compound; system; functional; remark; result
otherwise H-covered Si(110); band of the wag of SiH2 bonded to Cl and Ge (one mode per cell) at the reacting site after the step SiH2Cl2(g) → SiH2Cl* + Cl* (at two bonded surface atoms (bare Ge and bare Ge)), 1.3 nm² cell; r2SCAN+rVV10; "not checked against measurements; this method's intensities are noisy on Si and Ge, and weak ones by twofold or more; the product may have lower forms"; infrared intensity per cell for polarization perpendicular to the surface 98 km/mol
α-cristobalite SiO2(101) with 4.9 single silanols per nm²; "band of the skeletal bend at C bonded to three C and N (mixed with the skeletal bend at Mo bonded to three N and O; rock of CH3 bonded to C; the 3rd highest in wavenumber of 3 such; 4 modes per cell) at the reacting site after the step O-H* + Mo(NtBu)2(NMe2)2 → O-Mo(NtBu)2(NMe2)* + HNMe2, 1.6 nm² cell"; PBEsol; "not checked against measurements; the product may have lower forms; less sure, as it couples to atoms that were held; rough, from few k-points"; IR intensity per cell summed over both in-plane directions 98 km/mol